DFT results

According to r2SCAN+rVV10//rev-vdW-DF2, MoSi₂(s) formation via MoBr₄(g) + 4 SiH₃N(CH₃)₂(g) → MoSi₂(s) + 4 CH₃NCH₂(g) + 2 SiBr₂(g) + 8 H₂(g) (remark: this method missed its lab check, putting depositions too far uphill) has a reaction energy from total electronic energies of 6.04 eV, a free energy of reaction, ΔGr, at 200 °C and a partial pressure of 1 bar for each gas of -0.28 eV, a free energy of reaction, ΔGr, at 300 °C and a partial pressure of 1 bar for each gas of -1.39 eV and a free energy of reaction, ΔGr, at 400 °C and a partial pressure of 1 bar for each gas of -2.51 eV. According to r2SCAN+rVV10//rev-vdW-DF2, the reaction H2* → 2 H* on N-terminated ε-TaN(10-11) (remark: the same calculation in rev-vdW-DF2 missed its lab check; it probably has a faster way to split; no saddle, as the path falls straight to the products; a reactant or product has no intact minimum) has a highest energy on the proposed pathway, relative to the vapour-phase reactant of -0.69 eV. According to B2GP-PLYP-D3(BJ)//ωB97X-D3(BJ), the H-loss channel forming Mg(OH)⁻ in DEA to gaseous MgH(OH) (remark: not checked against measurements) has a 0 K thermochemical threshold energy of 1.81 eV. According to optB88-vdW on rev-vdW-DF2 geometries, an ordered monolayer of the thiol C8H18S (R-SH → RS* + H*, R = octyl, H* on a surface anion) on TiO₂(101) (anatase, clean surface) (5.17 molecules per nm², 2 per cell) (remark: this kind of calculation missed its lab check; such changes were mostly too negative; protons moved, so the layer isn't quite the equation's product) has a surface-dipole contribution to the work function change on coating (vacuum-level step, no band bending) of -1.34 eV. According to PBEsol on HSE06 geometries, Hᵢ in low quartz (silicon dioxide) (charge 0, spin 1/2, about C2 symmetry, nucleus: O with 2 Si at 1.61 Å, 2.36 Å from the atom with the most spin, mean of 2 alike) (remark: this charge is never the stable one) has an isotropic hyperfine interaction with the oxygen-17 nucleus of -15.1 MHz, an anisotropic ¹⁷O hyperfine coupling constant b (A∥ = a + 2b) of -4.50 MHz, a quadrupolar coupling constant χ of oxygen-17 of -5.15 MHz and a ∫(ρ↑ − ρ↓) dV over the atom's Voronoi cell of 0.026 electrons. According to r2SCAN+rVV10, an antiparallel-stacked PtS₂ bilayer (interlayer sliding, AbC AcB → AbC BaC) (at +4% biaxial strain, sites lettered from the bottom, anions in capitals) (remark: this method missed its lab check) has a width of a shear domain wall in the Frenkel–Kontorova model of 3.23 nm. According to PBEsol on r2SCAN+rVV10 geometries, perovskite SrTiO3 with 1 Hf for Ti in 4 formula units ((001) film at -1% biaxial strain, space group P4, pseudocubic axes a ≤ b) (remark: not checked against measurements; functionals give different space groups; for one orientation of the dopants) has an average Born effective charge of Sr along the a axis of 2.49 e, an average Sr Born charge Z* parallel to b of 2.49 e, an average c-axis Born charge of strontium of 2.63 e, an average Born effective charge of Hf along the a axis of 6.39 e, an average Hf Born charge Z* parallel to b of 6.39 e and an average c-axis Born charge of hafnium of 6.44 e. At the r2SCAN+rVV10//rev-vdW-DF2 level, the reaction CCHCHCHC* → CHCHCHC* + C* on Ru(0001) (remark: the same calculation in rev-vdW-DF2 missed its lab check) shows an energy barrier for the surface reaction from the adsorbed initial state of 1.73 eV. At the PBEsol ΔSCF on r2SCAN+rVV10 geometries level, a surface Co atom (bonded to H and 9 Co; level with the adsorbate-free surface's top heavy atom; one of 3 alike) beside the adsorbed product of the step aniline → NHPh* + H* (aniline dissociates at a bond to H) on bare Co(0001) slab (coverage 1.19 per nm²) (remark: its lab check passed, but had no case like this; the product may have lower forms; about the mean of a spin-split line) shows a Co 2p3/2 relative binding energy (substrate line set to zero) of -0.14 eV. According to HSE06, Ti_C in diamond (carbon) (charge -1, spin 1/2, about D2d symmetry, nucleus: C with 4 C at 1.52 to 1.54 Å, 5.06 Å from the atom with the most spin, mean of 8 alike) has an A(¹³C) principal value (smallest in magnitude) of 1.81 MHz, a ¹³C hyperfine principal value A2 (intermediate in magnitude) of 1.87 MHz, a ¹³C hyperfine principal value Azz (largest in magnitude) of 2.12 MHz and a core-polarization contribution to the ¹³C isotropic hyperfine coupling constant of 0.08 MHz. According to PBEsol on HSE06 geometries, Hᵢ in 4H-silicon carbide (space group P6₃mc) (4H polytype, charge 0, spin 1/2, about C3v symmetry, nucleus: H with 3 Si at 1.94 Å and 3 C at 2.09 to 2.10 Å, part of the defect and with the most spin) (remark: this charge is never the stable one) has a ¹H isotropic hyperfine coupling constant of 882 MHz, a ¹H dipolar hyperfine coupling T (A∥ = a_iso + 2T) of -0.05 MHz and a ∫(ρ↑ − ρ↓) dV over the atom's Voronoi cell of 0.417 electrons. At the HSE06 at r2SCAN's lattice level, N_Si in diamond cubic silicon (space group Fd3̄m) (charge 0, C3v symmetry, local vibrational mode: the only one, 2-fold degenerate) shows an ω_harm (64-site cell, 1 k-point) of 673 cm^-1. At the HSE06 on r2SCAN geometries level, a Zn atom (bonded to 4 O; 3.21 Å from the defect) at an O vacancy holding two H (charge +2; as one H on metal and a hydroxyl; the missing O was bonded to 1 In, 1 Ga and 1 Zn; nearest metals Zn at 1.9 Å, In at 2.1 Å, Ga at 2.7 Å, Zn at 3.4 Å and Zn at 3.4 Å) in low-density a-InGaZnO₄ model with ρ = 5.53 g·cm⁻³ (remark: such values missed their lab check; a learned potential made the glass) shows a QCC C_Q for Zn-67 of 7.0 MHz. According to rev-vdW-DF2, NH* dissociation to H* and N* on the Rh(111) surface (remark: not checked against measurements) has a ΔE of reaction with adsorbates at infinite separation of 0.08 eV. According to HSE06, interstitial N₂ in a-InGaZnO with In:Ga:Zn = 2:2:1 (at a site beside a void where it rests at charge 0 as an N2 molecule, with N bonded to no metal, and N bonded to no metal, Fermi level at the conduction band minimum, against N2 gas) (remark: a learned potential made the glass; not checked against measurements; without dispersion; one site in one model) has a defect formation energy, q = 0 of 0.34 eV. According to transition-state theory on r2SCAN+rVV10, the reaction SiMe3(NMe2) → C5H14NSi* + H* (by C-H scission, on the surface's metal atoms; SiMe3(NMe2) = (dimethylamino)trimethylsilane) on bare tetragonal W2N(001), of the β-Mo2N type (1.46 nm² cell, gas at 10 Pa) (remark: this method missed its lab check on sticking probabilities; a structure isn't fully relaxed; the slab has a lower form) has an Arrhenius activation energy referenced to the adsorbed state at 250 °C of 0.33 eV, a lg(A/s⁻¹) for the forward reaction of the adsorbed reactant, T = 250 °C of 12.2, a log10 of the rate constant from the adsorbed state in s⁻¹ at 250 °C of 9.0, a decadic logarithm of the reverse reaction rate constant, k in s⁻¹, at 250 °C of -2.6 and a decadic logarithm of the reaction probability per incident molecule at 250 °C of 0.0. According to r2SCAN+rVV10, wurtzite GaN with Li on 4.17% of the cation sites and P on 4.17% of the cation sites (stress-free, one quasi-random Ga44Li2P2N48 cell) (remark: the same calculation in HSE06 missed its lab check) has a calculated VBM–CBM gap (counting any defect levels) of 2.07 eV. At the r2SCAN level, normal O site near the interface of an amorphous Al₂O₃ film on amorphous InGaZnO₄ (1.4 Å into the amorphous Al2O3 from interface 2, total charge +1, reaction: among the atoms of O-H, a step that breaks In-O, In-O, In-O, Zn-O, O-Al, O-H, Al-O and Al-O and forms In-O, In-O, In-O, O-Al, O-Al and O-H) (remark: one path at one site in one model; a more direct path may be much lower; may include a change elsewhere in the stack; an end point may not be fully relaxed; not checked against measurements) shows an energy barrier from the initial state to the transition state of 1.90 eV. According to binary-encounter-Bethe (BEB) theory on Hartree-Fock orbitals with an ωB97M-V threshold, gaseous RuMeF3 (name: trifluoro(methyl)ruthenium) (remark: not checked against measurements; Hartree-Fock's electronic state may differ from DFT's; a ground state's spin is unsure) has a total electron impact ionisation cross-section at 100 eV of 9.35 Å², a total electron impact ionisation cross-section at 200 eV of 8.46 Å², a total electron impact ionisation cross-section at 500 eV of 5.52 Å² and a total electron impact ionisation cross-section at 1000 eV of 3.50 Å². According to r2SCAN+rVV10, Mo(CO)6 adsorbed on amorphous WO₃ with 4.1 OH/nm² (model of the native oxide on W) (1.46 nm² cell) (remark: one patch of a glass that a learned potential made) has a supercell dipole moment change due to adsorption, positive when the positive end points to the vacuum of 0.15 e Å, a ΔE_ZPE of adsorption of 0.02 eV and an entropy change on adsorption (harmonic approximation, 250 °C, 1 bar) of -168 J/(mol K). According to harmonic transition-state theory on RPBE//rev-vdW-DF2, the reaction Ni(CH2CHCH2)(Cp)* → Ni(CH2CHCH)(Cp)* + H* on Ni/Si-terminated NiSi(111) has a log10(k1/s⁻¹), forward step, T = 200 °C of -0.7, a log10(k1/s⁻¹), forward step, T = 300 °C of 1.7, a log10(k1/s⁻¹), forward step, T = 400 °C of 3.4, a log10(k_rev/s⁻¹) at 300 °C, per site at unit coverages of -9.0 and a log10 of the reactive sticking coefficient at 300 °C of -12.3. At the r2SCAN level, a Ga atom (bonded to 4 O at 1.82 to 1.99 Å) in In-Ga-Zn oxide (amorphous, 1:3:2 metal atomic ratio) (defect-free, quenched sample 5) (remark: such values missed their lab check; a learned potential made the glass) shows a ⁷¹Ga quadrupole coupling C_Q (eQV_zz/h) of 25.3 MHz and an EFG asymmetry parameter η of 0.76. At the RPBE on rescaled r2SCAN geometries level, an unsupported (0001) film with a thickness of 4.93 nm, made of molybdenum phosphide (MoP) (space group P6̄m2) (31 atomic layers, both faces Mo-terminated) (remark: not checked against measurements) shows an E − E_bulk per atom (0 K, μ of excess atoms set to that of metallic Mo) of 0.108 eV atom⁻¹ and a surface energy per nominal area at 0 K (excess atoms referenced to Mo metal) of 2.93 J/m^2. According to r2SCAN-D4//PBE0-D3(BJ), the gas-phase reaction [Cd(OiPr)2]2 → 2 Cd(OiPr)2 (remark: not checked against measurements) has a Δ_dissH(298 K) of 148.9 kJ mol⁻¹. According to r2SCAN-D4//ωB97X-D3(BJ), the product complex for CH₃CH₂SH + Si(O)(OSiH₃)₃ → CH₂CH₂SH + Si(OH)(OSiH₃)₃ in the gas phase (doublet; second reactant: a molecular model of a non-bridging oxygen, which is an Si-O radical; surface modeled: silica) (remark: not checked against measurements) has an enthalpy minus the summed enthalpies of the isolated reactants, all at 298 K of -120.3 kJ mol⁻¹. At the HSE06 on r2SCAN geometries level, indium(III) phosphide (InP) (space group F4̄3m) (in biaxial tension in (100), equal strains in the plane, free along its normal) (remark: on a coarse k-mesh that may miss the band edges) shows a band-gap energy at the highest point of the r2SCAN stress–strain curve of 0.00 eV. According to r2SCAN+rVV10, one He atom on free-standing graphene with a 21.8° tilt boundary of pentagons and heptagons (in its physisorption well) has a vertical distance from the central plane of the sheet of 2.98 angstrom, an in-plane radial distance r from the defect center of 0.02 angstrom, a Bader net charge Q_He of 0.00 e, a shortest distance between the guest He and the C atoms of the sheet of 3.30 angstrom, a largest atomic shift in the 2D host lattice of 0.04 angstrom and a net spin magnetisation of 0.00 Bohr magnetons. According to optB88-vdW//rev-vdW-DF2, HCl adsorbed on Si-terminated CoSi2(111) precovered with 16.1 Si per nm² (1.12 nm² cell) (remark: the same calculation in rev-vdW-DF2 missed its lab check on clean surfaces) has a binding energy to the surface (negative if bound) of -0.23 eV and a coverage-induced change in adsorption energy from the clean surface (positive if weaker) of 0.02 eV. According to HSE06+rVV10 on r2SCAN+rVV10 geometries, one Rh atom on free-standing monolayer 1T-SnS2 with one S vacancy in the upper face (where it lands from above, in a periodic sheet of 47 atoms) has an E_HOMO vs. vacuum level on the side with the atom of -6.61 eV and a lowest unoccupied level relative to vacuum on the atom side of -5.50 eV. At the ωB97M-V//ωB97X-D3(BJ) level, the gas-phase dissociative ionization e⁻ + MeOCH2CH2OMe → CH3OCH2CH2OCH2⁺ (rearranged) + H + 2 e⁻ (parent molecule: 1,2-dimethoxyethane) shows a 0 K thermochemical threshold energy of 10.19 eV. At the r2SCAN level, Cl substituting for Ru at the Σ9 (221)[1-10] symmetric tilt grain boundary in CsCl-type RuAl (substituting on the most open Ru site, one solute atom per 0.80 nm²) (remark: not checked against measurements) shows a bulk-to-segregation-site energy difference for the solute, substitutional in bulk RuAl as reference (negative = exothermic segregation) of -0.60 eV. At the PBEsol on rescaled r2SCAN geometries level, the B-C interstitial pair in copper (Cu) (space group Fm3̄m) (108-site supercell, 4.35 Å apart, sharing no host neighbours, B beside 6 Cu, C beside 6 Cu) (remark: not checked against measurements; the lone B has another site of nearly the same energy) shows a binding energy (positive for attraction) of 0.053 eV.